DFT results

* hexagonal Ti2Ta3Nb4WS16 (P-6m2): r²SCAN+rVV10 (remark: the magnetic order is undecided) largest local moment 0.66 μ_B, saturation magnetisation μ_0M_s 0.04 T, Fermi-level spin polarization magnitude 53 %, energy gain of the FM state over the most stable alternative spin configuration 2.4 meV per magnetic atom
* triclinic Cu2NiO3 (P-1): r²SCAN+U formation energy from the elements -0.9 eV/atom